First-principles data

1. the aqueous oxidation of the Ga-P bond of Ga(OH)2(H2O)-PH2 (a cluster model of GaP) by H2O2, 3 further explicit waters, etchant at 1 mol/L, multistep oxidation: r2SCAN-D4/SMD//B3LYP-D4 (remark: this method missed its lab check; the change with temperature is unreliable; the metal has fewer neighbors than in many solids, so may react far more easily than its film; the metal may hold too few waters; ωB97M-V's barriers on metals are below measured ones) base-10 logarithm of the per-bond Eyring rate in s⁻¹ at 80 °C and an etchant concentration of 1 mol L⁻¹ 3.1
2. aqueous cleavage of the Si-O bond of Si(CH3)2(CH2OC(O)(C(CH3)(=CH2)))-OCH3 by acid hydrolysis with H3O⁺, 3 further explicit waters, etchant at 1 mol/L, associative path: LC-ωPBE-D3(BJ)/SMD//B3LYP-D4 (remark: this method missed its lab check; the change with temperature is unreliable) base-10 logarithm of the per-bond Eyring rate in s⁻¹ at 80 °C and an etchant concentration of 1 mol L⁻¹ 2.1, base-10 logarithm of the per-bond Eyring rate in s⁻¹ at 160 °C and an etchant concentration of 1 mol L⁻¹ 2.2
3. the aqueous cleavage of the Ge-Si bond of GeH-Si at a corner of a ten-atom cage cut from silicon and capped with H, as on a (111) face, with Si elsewhere (a cluster model of SiGe) by OH⁻, 3 further explicit waters, etchant at 1 mol/L, direct path with no adduct: ωB97M-V/C-PCM//B3LYP-D4 (remark: this method missed its lab check; the change with temperature is unreliable; ωB97M-V's barriers for Ge and SiGe are far above those from measured etch rates) base-10 logarithm of the per-bond Eyring rate in s⁻¹ at 80 °C and an etchant concentration of 1 mol L⁻¹ -6.9
4. H₂O₂-induced oxidation in water of the In–P linkage in an InCl₂(H₂O)–PH₂ cluster representing InP, 3 further explicit waters, etchant at 1 mol/L, multistep oxidation: r2SCAN-D4/SMD//B3LYP-D4 (remark: this method missed its lab check; the change with temperature is unreliable; the metal has fewer neighbors than in many solids, so may react far more easily than its film; the metal may hold too few waters; ωB97M-V's barriers on metals are below measured ones) base-10 logarithm of the per-bond Eyring rate in s⁻¹ at 80 °C and an etchant concentration of 1 mol L⁻¹ 0.9
5. Ti–N bond cleavage in Ti(OH)₃-NH₂ (a cluster model of an oxidized titanium nitride surface) by HF₂⁻ in aqueous solution, 3 further explicit waters, etchant at 1 mol/L, a path on which the metal first binds the new group: ωB97M-V/C-PCM//B3LYP-D4 (remark: this method missed its lab check; the change with temperature is unreliable; the metal has fewer neighbors than in many solids, so may react far more easily than its film; the metal may hold too few waters; ωB97M-V's barriers on metals are below measured ones) base-10 logarithm of the per-bond Eyring rate in s⁻¹ at 80 °C and an etchant concentration of 1 mol L⁻¹ 10.3
6. wet-etch step in which aqueous F⁻ breaks the Si-Ge bond of the SiGe cluster model SiH(SiH₃)₂-GeH₃, 3 further explicit waters, etchant at 1 mol/L, associative path: ωB97M-V/C-PCM//B3LYP-D4 (remark: this method missed its lab check; the change with temperature is unreliable; ωB97M-V's barriers for Ge and SiGe are far above those from measured etch rates) base-10 logarithm of the per-bond Eyring rate in s⁻¹ at 80 °C and an etchant concentration of 1 mol L⁻¹ -1.3
7. Si–N bond cleavage by aqueous NH₂O⁻ in the silicon nitride cluster model Si(OH)₃-N(SiH₃)₂, 3 further explicit waters, etchant at 1 mol/L, associative path: LC-ωPBE-D3(BJ)/SMD//B3LYP-D4 (remark: this method missed its lab check; the change with temperature is unreliable; ωB97M-V's Si-N barriers are far below those from measured etch rates) base-10 logarithm of the per-bond Eyring rate in s⁻¹ at 80 °C and an etchant concentration of 1 mol L⁻¹ 0.8
8. the aqueous cleavage of the Si-C bond of Si(OH)3-C≡CH (a cluster model of a low-k film, as made or after a plasma) by acid hydrolysis with H3O⁺, 3 further explicit waters, etchant at 1 mol/L, associative path: ωB97M-V/C-PCM//B3LYP-D4 (remark: this method missed its lab check; the change with temperature is unreliable; probably too high, as the hydronium must stay beside the bond) base-10 logarithm of the per-bond Eyring rate in s⁻¹ at 80 °C and an etchant concentration of 1 mol L⁻¹ -11.9, base-10 logarithm of the per-bond Eyring rate in s⁻¹ at 160 °C and an etchant concentration of 1 mol L⁻¹ -9.3
9. cleavage of the Zr–O bond by H₃PO₄ in water for the ZrF₃-OZr(OH)₃ cluster model of ZrO₂, 3 further explicit waters, etchant at 1 mol/L, a path on which the metal first binds the new group: PBE0-D3(BJ)/SMD//B3LYP-D4 (remark: this method missed its lab check; the change with temperature is unreliable; the metal has fewer neighbors than in many solids, so may react far more easily than its film; the metal may hold too few waters; ωB97M-V's barriers on metals are below measured ones; forms with a further bridge, which can be much lower, were left out) base-10 logarithm of the per-bond Eyring rate in s⁻¹ at 80 °C and an etchant concentration of 1 mol L⁻¹ 4.8, base-10 logarithm of the per-bond Eyring rate in s⁻¹ at 160 °C and an etchant concentration of 1 mol L⁻¹ 6.4
10. cleavage of the Si–N bond by HF in water for the Si(CH₃)(OH)₂-NHSiH₃ cluster model of SiCN, 3 further explicit waters, etchant at 1 mol/L, associative path: DLPNO-CCSD(T)/CBS//B3LYP-D4 plus ωB97M-V/SMD solvation (remark: this method missed its lab check; the change with temperature is unreliable; ωB97M-V's Si-N barriers are far below those from measured etch rates) base-10 logarithm of the per-bond Eyring rate in s⁻¹ at 80 °C and an etchant concentration of 1 mol L⁻¹ 3.2
11. breaking of the silicon-silicon bond in SiH(SiH₃)₂-SiH₃ (a molecular model of silicon) by HCl under aqueous conditions, 3 further explicit waters, etchant at 1 mol/L, its parts already together, direct path with no adduct: DLPNO-CCSD(T)/CBS//B3LYP-D4 plus ωB97M-V/SMD solvation (remark: this method missed its lab check; the change with temperature is unreliable) log10 of the Eyring rate constant per bond (s⁻¹) at 80 °C and 1 M preassociated etchant -10.3
12. aqueous-phase reaction of HF₂⁻ with SiH(OH)₂-SiH₃ (Si cluster model) that breaks the Si-Si bond, 3 further explicit waters, etchant at 1 mol/L, associative path: DLPNO-CCSD(T)/CBS//B3LYP-D4 plus ωB97M-V/SMD solvation (remark: this method missed its lab check; the change with temperature is unreliable) base-10 logarithm of the per-bond Eyring rate in s⁻¹ at 80 °C and an etchant concentration of 1 mol L⁻¹ 2.8